crystal; space group; theory; HSE06 refractive index; optical birefringence from the HSE06 hybrid functional
HfRe₂O₉; P-4m2; HSE06, on the structure from r2SCAN, of the electrons alone, at long wavelengths; 1.712; 0.081
Na₂CdO₂; Pbcn; HSE06, on the structure from r2SCAN, of the electrons alone, at long wavelengths; 1.841; 0.178
AuRhS2; R-3m; HSE06, on the structure from r2SCAN, of the electrons alone, at long wavelengths; 3.183; 0.055
PON; Pnma; HSE06, on the structure from PBEsol, of the electrons alone, at long wavelengths; 1.624; 0.228